DFT results

At the ωB97X-D3(BJ) level, gaseous RhHCl2(CO)3 shows a net dipole moment of 1.43 D. According to ωB97M-V without VV10//ωB97X-D3(BJ), gaseous LaEt3 (name: triethyllanthanum) has a net dipole moment of 1.59 D. According to ωB97M-V without VV10//ωB97X-D3(BJ), gaseous SbMe2(OSiMe3) (name: dimethyl(trimethylsiloxo)antimony) has a net dipole moment of 1.14 D. According to rev-vdW-DF2, gaseous Ti(C11H19N2)3(C2H2N3) (C11H19N2 has SMILES CC(C)(C)c1cc(C(C)(C)C)[n-]n1, C2H2N3 has SMILES c1nc[n-]n1) (from the crystal with space group P21/c, 4 formula units per primitive cell) has a permanent electric dipole moment (μ) of 6.06 D and a Ti-N bond length (avg.) of 2.035 Å.